Simulation summary

According to HSE06, a neutral Ag vacancy in Mg2AuAg (space group P4/mmm) (32-atom cell, from the pure elements) (remark: doubtful: it includes the strain energy of another functional's geometry) has a formation energy of 0.53 eV. According to MACE-MPA-0 (machine-learned potential), a neutral O interstitial in Ba2CuN2 (space group I4/mmm) (25-atom cell, from the pure elements) has a formation energy of -2.50 eV. At the LDA (VWN) level, the Zn_Nb defect in δ′-niobium nitride (space group P6₃/mmc) (1 in 18) shows a density of states within about 0.4 eV of the Fermi level of 0.275 states/eV per atom. According to PBEsol, the Luᵢ⁰ defect in Lu₂ZnO₄ (space group C2/m) (28-atom cell) has a net spin moment of the cell of 1 μB and a largest spin moment on one atom of 0.057 μB. At the r²SCAN level, the (110) surface plane of Rh₄Cu (space group I4/m) (8.4 Å film) shows a work function of 4.75 eV. According to r²SCAN, the (112̄0) surface plane of BaPd₂Au (space group R3̄m) (6.9 Å film) has a surface energy of 0.95 J/m2. According to r²SCAN+SOC, the (100) surface of Ag2CuIn4 (space group C2/m) (11.9 Å film) has a density of states within about 0.2 eV of the Fermi level of 0.339 states/eV per atom. At the LDA level, NiCu₂Sn₄ (space group C2/m) shows a density of states within about 0.2 eV of the Fermi level of 0.354 states/eV per atom.